Computed values

compound, symmetry, case, functional, share of Sn p at the top of a free layer's filled states [%], share of Te s at the top of a free layer's filled states [%], share of Te p at the top of a free layer's filled states [%], share of Bi s at the bottom of a free layer's empty states [%], share of Bi p at the bottom of a free layer's empty states [%], share of S s at the bottom of a free layer's empty states [%]
Bi2Sn2Te2S3, P-3m1, orbitals: Bi S Sn Te, r²SCAN+rVV10, 2, 0.0, 21, 3, 23, 14